First-principles data

According to r2SCAN+U, YMoF<sub>6</sub> (space group R-3, rhombohedral) has a stiffness coefficient c<sub>15</sub> of -0.3 GPa.